{"formula": "α-cristobalite SiO2(101) with 4.9 OCH3 per nm²", "case": "recoil ejection of O(CH3) from the surface, kick along the outward normal to the group O(CH3) as a whole, which has 1 O-Si bond to the surface and whose O lies 1.83 Å below the highest atom, 1.63 nm² cell at 0 K, one trajectory after a recoil of 7.224 eV", "xc": "r²SCAN molecular dynamics", "magnetic moment within the O(CH3)'s atomic spheres (at 177.69 fs) [μB]": 0.79}